Calculated properties

La2O in P4/mmm / r²SCAN / specific capacity for lithium down to 0.05 V 0 mAh/g